DD-PBE0 on HSE06 geometries predicts that a S dopant on a N site (SN) in aluminium nitride (charge 0, spin 1/2, about Cs symmetry, nucleus: Al with 4 N at 1.88 to 1.91 Å, 3.26 Å from the atom with the most spin) (remark: the isotropic part lacks core polarization) has a ²⁷Al Fermi contact coupling A_iso of 47.0 MHz and a ²⁷Al dipolar hyperfine coupling b (A_∥ = a_iso + 2b) of 1.44 MHz.

r²SCAN on HSE06 geometries predicts that the vacancy-Hf pair (VO–HfAl) in sapphire (aluminum(III) oxide) (charge -1, spin 1, about C1 symmetry, nucleus: Al with 5 O at 1.88 to 2.02 Å, 3.02 Å from the atom with the most spin) (remark: the ground state is unsure; the isotropic part lacks core polarization) has a ²⁷Al Fermi contact coupling A_iso of 63.9 MHz and a ²⁷Al dipolar hyperfine coupling b (A_∥ = a_iso + 2b) of 4.02 MHz.